Calculated properties

compound; symmetry; system; functional; remark; result
wurtzite CdS; P63mc; interstitial C; DFT-HSE06; "a lower state may be missing; this method missed its lab check"; "(3+/+) charge transition level above the VBM 0.77 eV; (3+/+) charge transition level below the CBM 1.46 eV; (+/0) charge transition level above the VBM 1.47 eV; donor ionization energy (+/0) 0.76 eV"
aqueous cleavage of the Si-C bond of Si(OH)3-CH=CH2 (a cluster model of a low-k film, as made or after a plasma) by water; -; 3 additional explicit water molecules, pure water, direct pathway without an adduct, not the lowest path found; ωB97M-V/SMD//B3LYP-D4; this method missed its lab check; activation free energy at 25 °C (largest rise from the reactants or any earlier minimum) 173.4 kJ/mol
zincblende GeSi; -; Si-site Bi, modeled as ordered, q = +1 defects at 1E20/cm³, no phonon scattering by electrons or holes; HSE06 (partly with r²SCAN force constants) + T-matrix and Boltzmann transport; "the same calculation in r2SCAN missed its lab check on dopants that give free carriers; from a small supercell, whose images affect the defect strongly; the real, disordered material conducts heat much less well"; "κ_L (300 K, defect mass perturbation only) 42.0 W/m-K; lattice thermal conductivity at 300 K with defect scattering from force-constant changes only 90.1 W/m-K"
InBi (indium bismuthide); P4/nmm; r2SCAN lattice parameters and atomic positions; HSE06 + Boltzmann transport with a constant mean free path; "not checked against measurements; without dispersion, so weakly bound layers or chains may lie too far apart"; "transverse Lorentz-force magnetoresistance Δρ/ρ (mean over three axes, B × MFP = 100 T nm) 4.3 %; transverse Lorentz-force magnetoresistance Δρ/ρ (mean over three axes, B × MFP = 1000 T nm) 120 %; orbital Δρ/ρ (B ∥ I, three-axis average, Bℓ = 100 T nm) 2.1 %; orbital Δρ/ρ (B ∥ I, three-axis average, Bℓ = 1000 T nm) 27 %"